Relaxed structures from a DFT study of V at the Σ3 (111)[1-10] symmetric tilt grain boundary in bcc Mo

They can include metastable forms and reference structures, such as a clean host or a free molecule. Learned potentials proposed many of the starting structures, and made any amorphous part.

A periodic cell (Mo119V), relaxed in r2SCAN with the first 20 atoms held:
120
Lattice="8.9117 0 0 4.4559 7.7178 0 0 0 27.8113" pbc="T T T"
Mo 3.343 1.931 0.007
Mo 7.799 1.931 0.007
Mo 5.571 5.79 0.007
Mo 10.027 5.79 0.007
Mo 1.059 0.777 1.217
Mo 5.514 0.777 1.217
Mo 3.287 4.636 1.217
Mo 7.742 4.636 1.217
Mo 5.517 3.34 1.918
Mo 9.973 3.34 1.918
Mo 7.745 7.199 1.918
Mo 12.201 7.199 1.918
Mo 5.622 3.091 25.906
Mo 10.078 3.091 25.906
Mo 7.85 6.95 25.906
Mo 12.306 6.95 25.906
Mo 1.17 0.511 26.603
Mo 5.626 0.511 26.603
Mo 3.398 4.37 26.603
Mo 7.854 4.37 26.603
Mo 3.285 2.064 2.863
Mo 7.739 2.064 2.863
Mo 5.512 5.922 2.863
Mo 9.968 5.923 2.862
Mo 1.06 0.77 3.792
Mo 5.516 0.771 3.793
Mo 3.289 4.629 3.793
Mo 7.743 4.629 3.793
Mo 5.512 3.35 4.692
Mo 9.968 3.349 4.686
Mo 7.74 7.209 4.686
Mo 12.196 7.209 4.686
Mo 3.284 2.06 5.587
Mo 7.74 2.06 5.587
Mo 5.512 5.919 5.587
Mo 9.968 5.919 5.588
Mo 1.056 0.775 6.512
Mo 5.512 0.774 6.511
Mo 3.283 4.633 6.511
Mo 7.74 4.633 6.511
Mo 5.512 3.347 7.423
Mo 9.968 3.346 7.412
Mo 7.739 7.206 7.412
Mo 12.197 7.207 7.412
Mo 3.294 2.069 8.341
Mo 7.728 2.07 8.342
Mo 5.511 5.91 8.341
Mo 9.967 5.922 8.337
Mo 1.054 0.775 9.233
Mo 5.51 0.787 9.237
Mo 3.293 4.628 9.236
Mo 7.728 4.628 9.236
V 5.513 3.339 10.126
Mo 9.969 3.339 10.122
Mo 7.741 7.198 10.123
Mo 12.197 7.198 10.123
Mo 3.292 2.064 11.048
Mo 7.731 2.064 11.047
Mo 5.511 5.91 11.049
Mo 9.967 5.92 11.053
Mo 1.059 0.764 11.985
Mo 5.515 0.771 11.977
Mo 3.296 4.617 11.975
Mo 7.735 4.617 11.976
Mo 5.514 3.338 12.649
Mo 9.968 3.343 12.695
Mo 7.741 7.198 12.696
Mo 12.194 7.198 12.696
Mo 3.338 1.927 13.902
Mo 7.796 1.927 13.901
Mo 5.567 5.785 13.901
Mo 10.023 5.786 13.896
Mo 5.622 3.086 15.087
Mo 10.081 3.084 15.12
Mo 7.85 6.943 15.121
Mo 12.31 6.942 15.121
Mo 1.166 0.519 15.822
Mo 5.622 0.521 15.814
Mo 3.395 4.377 15.819
Mo 7.847 4.377 15.816
Mo 3.401 1.797 16.757
Mo 7.85 1.798 16.756
Mo 5.626 5.651 16.757
Mo 10.081 5.655 16.759
Mo 5.623 3.088 17.681
Mo 10.079 3.088 17.692
Mo 7.851 6.947 17.691
Mo 12.307 6.948 17.692
Mo 1.171 0.509 18.582
Mo 5.627 0.509 18.582
Mo 3.399 4.367 18.582
Mo 7.855 4.367 18.582
Mo 3.399 1.798 19.484
Mo 7.853 1.798 19.484
Mo 5.626 5.655 19.484
Mo 10.082 5.656 19.485
Mo 5.626 3.083 20.405
Mo 10.082 3.082 20.407
Mo 7.854 6.941 20.407
Mo 12.31 6.941 20.407
Mo 1.17 0.509 21.312
Mo 5.626 0.509 21.312
Mo 3.398 4.368 21.312
Mo 7.854 4.368 21.312
Mo 3.399 1.792 22.234
Mo 7.854 1.792 22.234
Mo 5.627 5.65 22.234
Mo 10.083 5.651 22.234
Mo 5.627 3.079 23.137
Mo 10.083 3.079 23.137
Mo 7.855 6.938 23.137
Mo 12.311 6.938 23.137
Mo 1.169 0.515 24.03
Mo 5.624 0.515 24.03
Mo 3.396 4.374 24.03
Mo 7.852 4.374 24.03
Mo 3.399 1.793 24.961
Mo 7.855 1.793 24.961
Mo 5.627 5.651 24.961
Mo 10.083 5.651 24.961

A periodic cell (Mo119V), relaxed in r2SCAN with the first 20 atoms held:
120
Lattice="8.9117 0 0 4.4559 7.7178 0 0 0 27.8113" pbc="T T T"
Mo 3.343 1.931 0.007
Mo 7.799 1.931 0.007
Mo 5.571 5.79 0.007
Mo 10.027 5.79 0.007
Mo 1.059 0.777 1.217
Mo 5.514 0.777 1.217
Mo 3.287 4.636 1.217
Mo 7.742 4.636 1.217
Mo 5.517 3.34 1.918
Mo 9.973 3.34 1.918
Mo 7.745 7.199 1.918
Mo 12.201 7.199 1.918
Mo 5.622 3.091 25.906
Mo 10.078 3.091 25.906
Mo 7.85 6.95 25.906
Mo 12.306 6.95 25.906
Mo 1.17 0.511 26.603
Mo 5.626 0.511 26.603
Mo 3.398 4.37 26.603
Mo 7.854 4.37 26.603
Mo 3.285 2.064 2.861
Mo 7.741 2.064 2.861
Mo 5.513 5.923 2.861
Mo 9.969 5.923 2.861
Mo 1.061 0.77 3.792
Mo 5.517 0.77 3.792
Mo 3.289 4.63 3.792
Mo 7.745 4.629 3.792
Mo 5.514 3.35 4.685
Mo 9.969 3.35 4.685
Mo 7.741 7.209 4.685
Mo 12.197 7.209 4.685
Mo 3.285 2.061 5.587
Mo 7.741 2.061 5.587
Mo 5.513 5.919 5.588
Mo 9.969 5.919 5.587
Mo 1.058 0.775 6.51
Mo 5.513 0.775 6.509
Mo 3.286 4.634 6.509
Mo 7.741 4.634 6.51
Mo 5.514 3.348 7.418
Mo 9.97 3.348 7.415
Mo 7.742 7.207 7.415
Mo 12.197 7.207 7.415
Mo 3.286 2.065 8.338
Mo 7.74 2.065 8.338
Mo 5.513 5.922 8.337
Mo 9.969 5.923 8.337
Mo 1.056 0.776 9.241
Mo 5.512 0.777 9.241
Mo 3.285 4.635 9.241
Mo 7.74 4.635 9.241
Mo 5.515 3.341 10.141
Mo 9.972 3.34 10.131
Mo 7.743 7.199 10.131
Mo 12.2 7.199 10.131
Mo 3.288 2.064 11.066
Mo 7.738 2.064 11.066
Mo 5.513 5.918 11.067
Mo 9.969 5.921 11.064
Mo 1.062 0.765 12.001
Mo 5.518 0.766 12.004
Mo 3.292 4.622 12.008
Mo 7.744 4.622 12.007
Mo 5.515 3.341 12.734
Mo 9.97 3.342 12.699
Mo 7.743 7.203 12.701
Mo 12.199 7.204 12.7
Mo 3.341 1.927 13.925
Mo 7.796 1.928 13.926
Mo 5.569 5.788 13.925
Mo 10.025 5.787 13.931
Mo 10.08 3.086 15.124
Mo 7.855 6.943 15.125
Mo 12.306 6.943 15.124
Mo 5.624 3.088 15.171
Mo 1.167 0.519 15.839
Mo 5.622 0.53 15.849
Mo 3.402 4.374 15.845
Mo 7.842 4.374 15.847
Mo 3.406 1.803 16.774
Mo 7.846 1.802 16.774
Mo 5.626 5.647 16.775
Mo 10.082 5.655 16.77
V 5.624 3.089 17.697
Mo 10.08 3.089 17.7
Mo 7.852 6.947 17.701
Mo 12.307 6.947 17.7
Mo 1.172 0.509 18.589
Mo 5.627 0.52 18.586
Mo 3.41 4.362 18.586
Mo 7.845 4.362 18.586
Mo 3.41 1.804 19.48
Mo 7.844 1.803 19.481
Mo 5.627 5.644 19.48
Mo 10.083 5.656 19.485
Mo 5.626 3.083 20.399
Mo 10.082 3.082 20.41
Mo 7.853 6.942 20.41
Mo 12.311 6.942 20.41
Mo 1.171 0.508 21.31
Mo 5.627 0.508 21.311
Mo 3.399 4.368 21.311
Mo 7.855 4.368 21.311
Mo 3.399 1.792 22.234
Mo 7.855 1.792 22.234
Mo 5.627 5.651 22.234
Mo 10.083 5.651 22.234
Mo 5.627 3.079 23.131
Mo 10.083 3.079 23.137
Mo 7.855 6.938 23.136
Mo 12.311 6.938 23.136
Mo 1.169 0.515 24.03
Mo 5.625 0.516 24.03
Mo 3.397 4.374 24.029
Mo 7.852 4.374 24.029
Mo 3.4 1.793 24.959
Mo 7.855 1.793 24.959
Mo 5.627 5.65 24.959
Mo 10.083 5.651 24.96

A periodic cell (Mo119V), relaxed in r2SCAN with the first 20 atoms held:
120
Lattice="8.9117 0 0 4.4559 7.7178 0 0 0 27.8113" pbc="T T T"
Mo 3.343 1.931 0.007
Mo 7.799 1.931 0.007
Mo 5.571 5.79 0.007
Mo 10.027 5.79 0.007
Mo 1.059 0.777 1.217
Mo 5.514 0.777 1.217
Mo 3.287 4.636 1.217
Mo 7.742 4.636 1.217
Mo 5.517 3.34 1.918
Mo 9.973 3.34 1.918
Mo 7.745 7.199 1.918
Mo 12.201 7.199 1.918
Mo 5.622 3.091 25.906
Mo 10.078 3.091 25.906
Mo 7.85 6.95 25.906
Mo 12.306 6.95 25.906
Mo 1.17 0.511 26.603
Mo 5.626 0.511 26.603
Mo 3.398 4.37 26.603
Mo 7.854 4.37 26.603
Mo 3.285 2.066 2.864
Mo 7.74 2.065 2.864
Mo 5.512 5.924 2.864
Mo 9.968 5.924 2.864
Mo 1.06 0.773 3.795
Mo 5.516 0.773 3.794
Mo 3.288 4.632 3.795
Mo 7.744 4.632 3.795
Mo 5.513 3.354 4.691
Mo 9.969 3.354 4.691
Mo 7.741 7.212 4.691
Mo 12.196 7.212 4.691
Mo 3.284 2.065 5.593
Mo 7.74 2.065 5.593
Mo 5.512 5.924 5.593
Mo 9.968 5.924 5.593
Mo 1.056 0.78 6.515
Mo 5.512 0.781 6.517
Mo 3.285 4.639 6.517
Mo 7.739 4.639 6.517
Mo 5.512 3.354 7.424
Mo 9.968 3.353 7.421
Mo 7.74 7.213 7.421
Mo 12.196 7.213 7.421
Mo 3.283 2.071 8.344
Mo 7.74 2.071 8.344
Mo 5.512 5.931 8.345
Mo 9.968 5.93 8.347
Mo 1.056 0.783 9.248
Mo 5.511 0.782 9.245
Mo 3.28 4.644 9.245
Mo 7.741 4.644 9.245
Mo 9.969 3.347 10.141
Mo 7.742 7.208 10.142
Mo 12.197 7.209 10.142
Mo 5.514 3.347 10.151
Mo 3.29 2.076 11.078
Mo 7.735 2.074 11.077
Mo 5.511 5.92 11.078
Mo 9.967 5.931 11.074
Mo 1.06 0.773 12.019
Mo 5.515 0.806 12.028
Mo 3.316 4.619 12.02
Mo 7.715 4.619 12.024
V 5.513 3.354 12.636
Mo 9.968 3.359 12.707
Mo 7.741 7.21 12.708
Mo 12.194 7.209 12.708
Mo 3.352 1.934 13.907
Mo 7.79 1.931 13.904
Mo 5.568 5.763 13.909
Mo 10.026 5.787 13.896
Mo 5.621 3.082 15.005
Mo 10.087 3.067 15.118
Mo 7.85 6.926 15.123
Mo 12.318 6.924 15.121
Mo 1.169 0.506 15.814
Mo 5.625 0.509 15.795
Mo 3.396 4.366 15.813
Mo 7.853 4.365 15.804
Mo 3.41 1.788 16.748
Mo 7.847 1.789 16.744
Mo 5.63 5.633 16.751
Mo 10.085 5.643 16.758
Mo 5.626 3.077 17.65
Mo 10.08 3.077 17.687
Mo 7.854 6.938 17.686
Mo 12.31 6.94 17.686
Mo 1.173 0.5 18.575
Mo 5.63 0.501 18.575
Mo 3.403 4.356 18.575
Mo 7.856 4.355 18.575
Mo 3.405 1.791 19.475
Mo 7.853 1.791 19.476
Mo 5.629 5.643 19.475
Mo 10.085 5.648 19.48
Mo 5.628 3.075 20.396
Mo 10.084 3.075 20.402
Mo 7.855 6.934 20.401
Mo 12.312 6.934 20.402
Mo 1.172 0.503 21.305
Mo 5.628 0.503 21.306
Mo 3.4 4.361 21.307
Mo 7.856 4.361 21.307
Mo 3.401 1.788 22.23
Mo 7.855 1.788 22.23
Mo 5.628 5.645 22.23
Mo 10.084 5.646 22.23
Mo 5.628 3.075 23.134
Mo 10.084 3.075 23.134
Mo 7.856 6.935 23.133
Mo 12.312 6.935 23.133
Mo 1.169 0.512 24.028
Mo 5.625 0.512 24.029
Mo 3.397 4.371 24.028
Mo 7.853 4.371 24.029
Mo 3.4 1.791 24.959
Mo 7.856 1.791 24.959
Mo 10.083 5.65 24.959
Mo 5.628 5.65 24.958

A periodic cell (Mo119V), relaxed in r2SCAN with the first 20 atoms held:
120
Lattice="8.9117 0 0 4.4559 7.7178 0 0 0 27.8113" pbc="T T T"
Mo 3.343 1.931 0.007
Mo 7.799 1.931 0.007
Mo 5.571 5.79 0.007
Mo 10.027 5.79 0.007
Mo 1.059 0.777 1.217
Mo 5.514 0.777 1.217
Mo 3.287 4.636 1.217
Mo 7.742 4.636 1.217
Mo 5.517 3.34 1.918
Mo 9.973 3.34 1.918
Mo 7.745 7.199 1.918
Mo 12.201 7.199 1.918
Mo 5.622 3.091 25.906
Mo 10.078 3.091 25.906
Mo 7.85 6.95 25.906
Mo 12.306 6.95 25.906
Mo 1.17 0.511 26.603
Mo 5.626 0.511 26.603
Mo 3.398 4.37 26.603
Mo 7.854 4.37 26.603
Mo 3.284 2.065 2.864
Mo 7.739 2.065 2.864
Mo 5.512 5.924 2.864
Mo 9.968 5.924 2.864
Mo 1.059 0.773 3.795
Mo 5.515 0.772 3.794
Mo 3.287 4.632 3.794
Mo 7.743 4.632 3.794
Mo 5.511 3.353 4.689
Mo 9.967 3.353 4.689
Mo 7.739 7.212 4.689
Mo 12.195 7.212 4.689
Mo 3.283 2.065 5.591
Mo 7.737 2.065 5.591
Mo 5.51 5.922 5.592
Mo 9.966 5.923 5.591
Mo 1.054 0.78 6.516
Mo 5.51 0.78 6.514
Mo 3.282 4.638 6.515
Mo 7.738 4.638 6.515
Mo 5.509 3.353 7.426
Mo 9.965 3.353 7.421
Mo 7.737 7.213 7.42
Mo 12.194 7.213 7.42
Mo 3.284 2.072 8.346
Mo 7.733 2.072 8.346
Mo 5.508 5.925 8.345
Mo 9.964 5.929 8.342
Mo 1.051 0.782 9.248
Mo 5.506 0.786 9.247
Mo 3.281 4.641 9.248
Mo 7.732 4.642 9.248
Mo 9.966 3.347 10.137
Mo 7.735 7.205 10.136
Mo 12.196 7.205 10.136
Mo 5.51 3.348 10.172
Mo 3.287 2.077 11.073
Mo 7.726 2.077 11.072
Mo 5.506 5.919 11.079
Mo 9.963 5.93 11.064
Mo 1.055 0.774 12.009
Mo 5.511 0.771 12.009
Mo 3.286 4.631 12.026
Mo 7.738 4.632 12.021
Mo 9.96 3.351 12.696
Mo 7.734 7.217 12.701
Mo 12.19 7.219 12.699
Mo 5.511 3.339 12.816
Mo 3.355 1.932 13.92
Mo 7.777 1.935 13.919
Mo 5.569 5.778 13.924
Mo 10.025 5.785 13.93
Mo 10.087 3.074 15.112
Mo 7.864 6.929 15.113
Mo 12.312 6.931 15.112
V 5.633 3.073 15.184
Mo 1.173 0.51 15.805
Mo 5.63 0.538 15.804
Mo 7.83 4.349 15.798
Mo 3.428 4.351 15.795
Mo 3.413 1.791 16.744
Mo 7.852 1.791 16.745
Mo 5.633 5.641 16.746
Mo 10.089 5.645 16.748
Mo 5.629 3.081 17.672
Mo 10.086 3.08 17.68
Mo 7.856 6.938 17.681
Mo 12.314 6.938 17.681
Mo 1.177 0.502 18.575
Mo 5.632 0.498 18.577
Mo 3.403 4.361 18.578
Mo 7.863 4.361 18.577
Mo 3.403 1.79 19.477
Mo 7.86 1.79 19.477
Mo 5.632 5.65 19.478
Mo 10.087 5.649 19.474
Mo 5.631 3.076 20.398
Mo 10.086 3.077 20.401
Mo 7.858 6.935 20.401
Mo 12.314 6.936 20.401
Mo 1.174 0.503 21.307
Mo 5.63 0.504 21.305
Mo 3.403 4.362 21.305
Mo 7.858 4.362 21.305
Mo 3.402 1.788 22.228
Mo 7.858 1.788 22.228
Mo 5.63 5.647 22.229
Mo 10.086 5.647 22.229
Mo 5.63 3.076 23.131
Mo 10.085 3.076 23.132
Mo 7.858 6.935 23.132
Mo 12.313 6.935 23.132
Mo 1.17 0.513 24.028
Mo 5.626 0.514 24.028
Mo 3.399 4.372 24.028
Mo 7.854 4.372 24.028
Mo 3.401 1.791 24.959
Mo 7.856 1.791 24.958
Mo 5.628 5.65 24.959
Mo 10.084 5.65 24.958

A periodic cell (Mo119V), relaxed in r2SCAN with the first 20 atoms held:
120
Lattice="8.9117 0 0 4.4559 7.7178 0 0 0 27.8113" pbc="T T T"
Mo 3.343 1.931 0.007
Mo 7.799 1.931 0.007
Mo 5.571 5.79 0.007
Mo 10.027 5.79 0.007
Mo 1.059 0.777 1.217
Mo 5.514 0.777 1.217
Mo 3.287 4.636 1.217
Mo 7.742 4.636 1.217
Mo 5.517 3.34 1.918
Mo 9.973 3.34 1.918
Mo 7.745 7.199 1.918
Mo 12.201 7.199 1.918
Mo 5.622 3.091 25.906
Mo 10.078 3.091 25.906
Mo 7.85 6.95 25.906
Mo 12.306 6.95 25.906
Mo 1.17 0.511 26.603
Mo 5.626 0.511 26.603
Mo 3.398 4.37 26.603
Mo 7.854 4.37 26.603
Mo 3.284 2.064 2.86
Mo 7.74 2.064 2.861
Mo 5.512 5.923 2.861
Mo 9.968 5.923 2.861
Mo 1.061 0.772 3.793
Mo 5.515 0.772 3.793
Mo 3.288 4.629 3.793
Mo 7.744 4.63 3.792
Mo 5.513 3.35 4.685
Mo 9.969 3.35 4.685
Mo 7.741 7.211 4.685
Mo 12.197 7.21 4.684
Mo 3.284 2.062 5.591
Mo 7.74 2.061 5.586
Mo 5.512 5.921 5.586
Mo 9.968 5.921 5.586
Mo 1.057 0.776 6.509
Mo 5.512 0.776 6.509
Mo 3.284 4.635 6.508
Mo 7.74 4.635 6.51
Mo 5.514 3.35 7.414
Mo 9.967 3.35 7.414
Mo 7.74 7.207 7.414
Mo 12.197 7.208 7.412
Mo 3.284 2.066 8.347
Mo 7.74 2.067 8.334
Mo 5.512 5.924 8.334
Mo 9.967 5.925 8.334
Mo 1.062 0.781 9.24
Mo 5.505 0.781 9.239
Mo 3.283 4.629 9.24
Mo 7.739 4.637 9.242
Mo 5.504 3.336 10.127
Mo 9.98 3.336 10.126
Mo 7.742 7.212 10.126
Mo 12.198 7.202 10.117
V 3.285 2.062 11.034
Mo 7.74 2.07 11.058
Mo 5.515 5.921 11.058
Mo 9.964 5.921 11.058
Mo 1.068 0.775 11.977
Mo 5.508 0.774 11.978
Mo 3.287 4.613 11.974
Mo 7.743 4.627 12.011
Mo 5.486 3.331 12.691
Mo 9.994 3.332 12.688
Mo 7.741 7.231 12.69
Mo 12.196 7.204 12.682
Mo 3.338 1.935 13.868
Mo 7.798 1.927 13.914
Mo 5.569 5.784 13.912
Mo 10.026 5.784 13.912
Mo 5.638 3.085 15.119
Mo 10.071 3.085 15.118
Mo 7.855 6.93 15.115
Mo 12.311 6.94 15.105
Mo 1.172 0.518 15.816
Mo 5.621 0.517 15.816
Mo 3.396 4.37 15.813
Mo 7.852 4.375 15.833
Mo 3.4 1.794 16.748
Mo 7.856 1.788 16.763
Mo 5.625 5.654 16.761
Mo 10.088 5.654 16.761
Mo 5.625 3.085 17.692
Mo 10.082 3.085 17.692
Mo 7.853 6.946 17.691
Mo 12.309 6.944 17.686
Mo 1.175 0.507 18.582
Mo 5.627 0.507 18.582
Mo 3.401 4.363 18.582
Mo 7.857 4.365 18.584
Mo 3.4 1.795 19.485
Mo 7.856 1.794 19.485
Mo 5.628 5.654 19.485
Mo 10.085 5.654 19.485
Mo 5.628 3.081 20.408
Mo 10.083 3.081 20.407
Mo 7.855 6.939 20.408
Mo 12.311 6.939 20.406
Mo 1.172 0.507 21.313
Mo 5.628 0.507 21.313
Mo 3.4 4.366 21.313
Mo 7.856 4.366 21.313
Mo 3.4 1.791 22.234
Mo 7.856 1.79 22.235
Mo 5.627 5.65 22.235
Mo 10.084 5.65 22.235
Mo 5.628 3.078 23.138
Mo 10.084 3.078 23.138
Mo 7.856 6.937 23.138
Mo 12.312 6.937 23.137
Mo 1.169 0.515 24.03
Mo 5.625 0.515 24.03
Mo 3.397 4.373 24.03
Mo 7.853 4.374 24.03
Mo 3.4 1.792 24.962
Mo 7.855 1.792 24.961
Mo 5.627 5.651 24.962
Mo 10.084 5.651 24.962

A periodic cell (Mo119V), relaxed in r2SCAN with the first 20 atoms held:
120
Lattice="8.9117 0 0 4.4559 7.7178 0 0 0 27.8113" pbc="T T T"
Mo 3.343 1.931 0.007
Mo 7.799 1.931 0.007
Mo 5.571 5.79 0.007
Mo 10.027 5.79 0.007
Mo 1.059 0.777 1.217
Mo 5.514 0.777 1.217
Mo 3.287 4.636 1.217
Mo 7.742 4.636 1.217
Mo 5.517 3.34 1.918
Mo 9.973 3.34 1.918
Mo 7.745 7.199 1.918
Mo 12.201 7.199 1.918
Mo 5.622 3.091 25.906
Mo 10.078 3.091 25.906
Mo 7.85 6.95 25.906
Mo 12.306 6.95 25.906
Mo 1.17 0.511 26.603
Mo 5.626 0.511 26.603
Mo 3.398 4.37 26.603
Mo 7.854 4.37 26.603
Mo 3.285 2.064 2.861
Mo 7.74 2.064 2.861
Mo 5.512 5.923 2.861
Mo 9.969 5.923 2.861
Mo 1.061 0.771 3.792
Mo 5.516 0.771 3.792
Mo 3.288 4.63 3.792
Mo 7.744 4.63 3.792
Mo 5.513 3.351 4.685
Mo 9.969 3.351 4.684
Mo 7.741 7.21 4.685
Mo 12.197 7.21 4.685
Mo 3.284 2.062 5.587
Mo 7.74 2.061 5.587
Mo 5.512 5.921 5.587
Mo 9.969 5.921 5.587
Mo 1.057 0.777 6.509
Mo 5.513 0.777 6.509
Mo 3.285 4.635 6.509
Mo 7.741 4.636 6.508
Mo 5.513 3.35 7.414
Mo 9.968 3.35 7.414
Mo 7.741 7.209 7.414
Mo 12.197 7.209 7.416
Mo 3.284 2.066 8.336
Mo 7.74 2.066 8.336
Mo 5.511 5.926 8.336
Mo 9.969 5.926 8.336
Mo 1.058 0.78 9.24
Mo 5.51 0.78 9.241
Mo 3.283 4.635 9.24
Mo 7.739 4.638 9.239
Mo 5.513 3.342 10.131
Mo 9.971 3.342 10.132
Mo 7.742 7.203 10.131
Mo 12.198 7.202 10.137
Mo 3.284 2.066 11.074
Mo 7.74 2.061 11.061
Mo 5.508 5.927 11.06
Mo 9.971 5.926 11.062
Mo 1.065 0.769 12.008
Mo 5.513 0.769 12.009
Mo 3.288 4.623 12.008
Mo 7.744 4.626 11.99
Mo 5.522 3.353 12.702
Mo 9.96 3.351 12.705
Mo 7.74 7.193 12.701
Mo 12.197 7.205 12.715
Mo 7.796 1.929 13.915
Mo 5.569 5.788 13.915
Mo 10.023 5.788 13.916
Mo 3.344 1.92 13.958
Mo 5.6 3.066 15.13
Mo 10.106 3.067 15.13
Mo 12.309 6.94 15.137
Mo 7.854 6.967 15.133
Mo 1.178 0.519 15.846
Mo 5.611 0.521 15.848
Mo 3.396 4.366 15.846
Mo 7.851 4.373 15.812
V 3.398 1.796 16.789
Mo 7.855 1.797 16.764
Mo 5.631 5.649 16.765
Mo 10.079 5.65 16.765
Mo 5.614 3.08 17.696
Mo 10.09 3.08 17.696
Mo 12.308 6.945 17.705
Mo 7.852 6.955 17.696
Mo 1.178 0.51 18.583
Mo 5.621 0.51 18.583
Mo 3.4 4.359 18.583
Mo 7.856 4.365 18.58
Mo 3.399 1.794 19.474
Mo 7.855 1.795 19.487
Mo 5.628 5.653 19.488
Mo 10.083 5.654 19.488
Mo 5.628 3.081 20.408
Mo 10.081 3.081 20.408
Mo 7.854 6.938 20.408
Mo 12.31 6.94 20.41
Mo 1.171 0.507 21.313
Mo 5.627 0.507 21.314
Mo 3.399 4.365 21.313
Mo 7.855 4.365 21.311
Mo 3.4 1.79 22.231
Mo 7.855 1.791 22.236
Mo 5.627 5.649 22.235
Mo 10.083 5.649 22.235
Mo 5.627 3.078 23.137
Mo 10.084 3.078 23.137
Mo 7.855 6.938 23.137
Mo 12.311 6.937 23.139
Mo 1.17 0.515 24.029
Mo 5.624 0.515 24.029
Mo 3.397 4.373 24.03
Mo 7.853 4.373 24.03
Mo 3.399 1.792 24.963
Mo 7.855 1.792 24.962
Mo 5.627 5.651 24.962
Mo 10.083 5.651 24.962

A periodic cell (Mo119V, net moment 1.2 μB), relaxed in r2SCAN with the first 20 atoms held:
120
Lattice="8.9117 0 0 4.4559 7.7178 0 0 0 27.8113" pbc="T T T"
Mo 3.343 1.931 0.007
Mo 7.799 1.931 0.007
Mo 5.571 5.79 0.007
Mo 10.027 5.79 0.007
Mo 1.059 0.777 1.217
Mo 5.514 0.777 1.217
Mo 3.287 4.636 1.217
Mo 7.742 4.636 1.217
Mo 5.517 3.34 1.918
Mo 9.973 3.34 1.918
Mo 7.745 7.199 1.918
Mo 12.201 7.199 1.918
Mo 5.622 3.091 25.906
Mo 10.078 3.091 25.906
Mo 7.85 6.95 25.906
Mo 12.306 6.95 25.906
Mo 1.17 0.511 26.603
Mo 5.626 0.511 26.603
Mo 3.398 4.37 26.603
Mo 7.854 4.37 26.603
Mo 3.283 2.066 2.862
Mo 7.739 2.066 2.861
Mo 5.511 5.925 2.862
Mo 9.967 5.925 2.861
Mo 1.059 0.775 3.791
Mo 5.514 0.775 3.791
Mo 3.286 4.634 3.791
Mo 7.742 4.634 3.792
Mo 5.51 3.356 4.685
Mo 9.966 3.356 4.685
Mo 7.738 7.215 4.686
Mo 12.194 7.215 4.686
Mo 3.281 2.068 5.587
Mo 7.737 2.068 5.587
Mo 5.509 5.927 5.587
Mo 9.965 5.927 5.587
Mo 1.054 0.785 6.51
Mo 5.507 0.785 6.511
Mo 3.281 4.641 6.51
Mo 7.736 4.643 6.51
Mo 5.508 3.359 7.415
Mo 9.963 3.359 7.415
Mo 7.736 7.217 7.414
Mo 12.192 7.217 7.415
Mo 3.279 2.076 8.341
Mo 7.734 2.076 8.335
Mo 5.506 5.936 8.336
Mo 9.963 5.936 8.335
Mo 1.05 0.79 9.239
Mo 5.504 0.79 9.239
Mo 3.277 4.648 9.239
Mo 7.733 4.649 9.24
Mo 5.51 3.355 10.132
Mo 9.961 3.355 10.131
Mo 7.736 7.212 10.133
Mo 12.191 7.214 10.134
Mo 3.276 2.079 11.076
Mo 7.732 2.077 11.059
Mo 5.502 5.94 11.061
Mo 9.963 5.94 11.06
Mo 1.059 0.786 12.011
Mo 5.5 0.787 12.015
Mo 3.28 4.637 12.007
Mo 7.736 4.641 12.004
Mo 5.504 3.362 12.703
Mo 9.958 3.363 12.704
Mo 7.732 7.221 12.701
Mo 12.188 7.22 12.7
V 3.339 1.924 13.914
Mo 7.796 1.922 13.91
Mo 5.564 5.788 13.917
Mo 10.03 5.789 13.914
Mo 5.633 3.063 15.118
Mo 10.089 3.063 15.119
Mo 7.861 6.918 15.116
Mo 12.317 6.922 15.119
Mo 1.18 0.503 15.813
Mo 5.627 0.501 15.816
Mo 3.402 4.348 15.806
Mo 7.858 4.357 15.819
Mo 3.406 1.777 16.746
Mo 7.862 1.775 16.761
Mo 5.631 5.637 16.763
Mo 10.093 5.637 16.762
Mo 5.631 3.074 17.691
Mo 10.085 3.074 17.69
Mo 7.857 6.929 17.691
Mo 12.314 6.93 17.688
Mo 1.178 0.494 18.584
Mo 5.633 0.494 18.584
Mo 3.405 4.351 18.585
Mo 7.862 4.352 18.583
Mo 3.404 1.784 19.48
Mo 7.86 1.783 19.486
Mo 5.632 5.643 19.486
Mo 10.089 5.643 19.486
Mo 5.631 3.071 20.407
Mo 10.086 3.071 20.408
Mo 7.859 6.929 20.407
Mo 12.315 6.93 20.407
Mo 1.176 0.5 21.311
Mo 5.63 0.5 21.312
Mo 3.403 4.356 21.311
Mo 7.859 4.358 21.312
Mo 3.403 1.784 22.235
Mo 7.858 1.784 22.235
Mo 5.63 5.643 22.235
Mo 10.086 5.643 22.235
Mo 5.63 3.073 23.137
Mo 10.086 3.073 23.137
Mo 7.858 6.932 23.137
Mo 12.314 6.932 23.136
Mo 1.171 0.51 24.031
Mo 5.627 0.511 24.031
Mo 3.399 4.37 24.031
Mo 7.855 4.37 24.03
Mo 3.4 1.79 24.961
Mo 7.856 1.79 24.961
Mo 5.628 5.649 24.961
Mo 10.084 5.649 24.961
